DFT results

At the r2SCAN+D3(BJ) level, In3B3N4As2 [Amm2] (remark: doubtful) shows a density of states within about 0.4 eV of the Fermi level of 0.173 states/eV per atom.
At the HSE06 hybrid DFT level, In₂Al₄N₅Sb [P3m1, #156] shows a density of states within about 0.4 eV of the Fermi level of 0.066 states/eV per atom.
According to HSE06 hybrid DFT, PdCN₂ [Cmcm, #63] (in the NiCN₂ lattice) (remark: doubtful: a missing or small moment may come from starting with too little spin, or none) has a density of states within about 0.4 eV of the Fermi level of 0.203 states/eV per atom.
At the r2SCAN meta-GGA level, ScNbMnFe [F4̄3m, #216] shows a density of states within about 0.4 eV of the Fermi level of 1.034 states/eV per atom, a spin polarisation near the Fermi level of -36.84 % and a largest spin moment on one atom of 2.244 μB.
According to optB86b-vdW, TiNi₅ [P6₃/mmc, #194] has a density of states within about 0.4 eV of the Fermi level of 1.291 states/eV per atom.
According to r2SCAN meta-GGA, Ti₆C₃S₂ [C2/m, #12] has a density of states within about 0.4 eV of the Fermi level of 0.494 states/eV per atom.
According to vdW-DF2, Pd₆HfGe₄ [P6̄m2, #187] (in the Ni₆HfGe₄ lattice) has a density of states within about 0.4 eV of the Fermi level of 0.382 states/eV per atom.
At the HSE06 hybrid DFT level, Fe3B [I-42m] (+3% biaxial strain in the (001) plane) shows a density of states within about 0.4 eV of the Fermi level of 0.317 states/eV per atom, a spin polarisation near the Fermi level of -36.51 % and a largest spin moment on one atom of 2.958 μB.